ωB97X-D3(BJ) gives the reactant complex of the gas-phase protolysis InCl3 + HBr → InBrCl2 + HCl (singlet) an In-Cl internuclear distance for the bond broken in going from reactants to products of 2.31 Å, an indium-chlorine bond order from Mayer analysis for the bond that the reaction breaks of 0.97, a H-Br internuclear distance for the bond broken in going from reactants to products of 1.43 Å, a hydrogen-bromine bond order from Mayer analysis for the bond that the reaction breaks of 0.94, a r_In–Br (bond formed during the reaction) of 2.84 Å and a bond order (Mayer) of the In–Br bond formed on going from reactants to products of 0.32.
ωB97X-D3(BJ) gives the gas-phase protolysis InCl3 + H2O2 → In(OOH)Cl2 + HCl a reacting In-Cl bond length in reactant 1 of 2.28 Å, an In–Cl Mayer bond order in the first reactant (reacting bond) of 1.06, an atomic charge of In in the first reactant from Hirshfeld population analysis of 0.67 e, an internuclear distance of the reacting H–O bond in the second reactant of 0.97 Å and a H-O Mayer BO (reacting bond, reactant 2) of 0.98.